Relaxed structures from a DFT study of F on O's site next to a vacancy of Ti in SrTiO3 (I4/mcm); on the O site with 2 Ti at 1.96 Å and 4 Sr at 2.67 to 2.85 Å

They can include metastable forms, forms that only their symmetry keeps from distorting, and reference structures, such as a clean host or a free molecule. Many lattices were held, and may come from another functional. Learned potentials proposed many of the starting structures, and made any amorphous part.

A supercell with the defect (1 F, 77 O, 26 Sr and 25 Ti atoms, charge -3), relaxed in r2SCAN:
129
Lattice="11.0356 -5.5178 0 8.2767 8.2767 3.913 -2.7588 2.759 11.7386" pbc="T T T"
Sr 11.038 -2.935 1.836
Sr 2.593 -0.033 1.841
O 11.045 0.072 1.949
Sr 5.527 2.737 1.936
O 8.258 -2.72 1.958
O 5.48 0.039 1.96
Sr 8.28 -0.013 1.96
O 2.815 2.814 1.978
Ti 8.28 -2.767 3.923
O 4.291 -1.491 3.948
O 9.82 -1.502 3.857
O 7.025 -1.209 3.894
O 12.57 -1.226 3.901
Ti 5.502 -0.006 3.901
Ti 11.037 -0.031 3.896
O 9.528 1.247 3.934
O 4.002 1.276 3.932
O 15.11 1.261 3.932
O 1.257 1.535 3.914
O 6.771 1.543 3.89
O 12.325 1.501 3.911
Ti 2.712 2.711 3.901
Ti 8.285 2.761 3.917
Ti 13.786 2.784 3.909
O 4.294 4.013 3.944
O 9.826 3.964 3.947
O 15.279 4.044 3.908
O 12.589 4.236 3.908
O 7.059 4.308 3.906
Ti 5.448 5.432 3.913
Ti 10.99 5.529 3.902
O 9.63 6.67 3.931
F 6.755 6.985 3.919
O 9.519 -4.251 3.954
O 8.294 -2.672 5.814
Sr 16.66 2.773 5.787
Sr 8.278 5.614 5.809
Sr 11.022 -2.763 5.868
Sr 2.758 -0.007 5.872
Sr 8.266 -0.005 5.879
O 11.056 0 5.855
Sr 13.777 0.006 5.866
O 5.538 0.058 5.864
Sr 5.527 2.739 5.888
O 2.736 2.795 5.87
O 8.252 2.775 5.874
Sr 11.053 2.751 5.866
O 13.824 2.776 5.869
O 11.116 5.52 5.892
Sr 13.8 5.523 5.859
O 5.597 5.562 5.867
O 8.247 8.253 6.015
O 6.758 -1.464 7.8
O 9.552 -1.21 7.816
Ti 5.515 -0.004 7.837
Ti 11.029 -0.012 7.831
O 7.042 1.28 7.848
O 12.566 1.276 7.785
O 9.804 1.544 7.793
O 15.333 1.535 7.808
O 4.274 1.555 7.801
Ti 2.743 2.749 7.836
Ti 8.282 2.743 7.831
Ti 13.814 2.752 7.809
O 1.258 4.042 7.845
O 12.315 4.021 7.842
O 4.023 4.306 7.785
O 9.547 4.289 7.805
O 15.051 4.295 7.828
Ti 5.52 5.508 7.83
Ti 11.038 5.511 7.815
Ti 8.259 8.242 7.793
Ti 8.272 -2.775 7.861
O 1.537 1.282 7.869
O 6.773 4.026 7.852
O 7.031 6.764 7.929
O 9.816 7.025 7.854
O 8.261 -2.763 9.64
Sr 2.756 0 9.799
O 5.476 0.062 9.76
O 11.069 0.094 9.763
O 13.809 2.747 9.772
O 2.82 2.827 9.779
Sr 5.515 2.755 9.793
O 8.317 2.805 9.781
Sr 11.043 2.756 9.78
Sr 2.762 5.521 9.769
O 5.476 5.523 9.794
Sr 8.308 5.511 9.791
O 11.063 5.516 9.79
Sr 13.812 5.515 9.784
Sr 5.532 8.265 9.78
O 8.346 8.31 9.834
Sr 8.292 -0.156 9.887
Sr -0.164 2.736 9.881
O 9.873 -1.357 11.739
O 6.904 -1.164 11.719
Ti 5.54 -0.025 11.747
Ti 11.046 -0.023 11.737
O 1.28 1.532 11.709
O 6.777 1.569 11.732
Ti 2.752 2.748 11.736
Ti 8.278 2.746 11.737
Ti 13.799 2.76 11.733
O 15.318 4.028 11.652
O 9.812 4.051 11.741
O 1.557 4.334 11.714
O 7.047 4.315 11.722
O 12.595 4.319 11.747
Ti 11.062 5.511 11.745
O 6.784 7.053 11.732
O 12.289 7.074 11.72
Ti 8.274 8.271 11.725
O 7.054 9.802 11.705
O 3.993 1.326 11.751
O 9.55 1.325 11.758
O 12.324 1.598 11.763
O 4.29 4.049 11.794
Ti 5.522 5.516 11.752
O 4.03 6.8 11.758
O 9.563 6.788 11.753
Sr 11.017 2.771 13.681
O 13.851 2.815 13.718
O 5.561 5.548 13.707
Sr 8.288 5.526 13.694
O 11.082 5.517 13.695
O 8.302 8.257 13.693
Sr 13.919 5.535 13.781
Sr 5.52 8.39 13.752
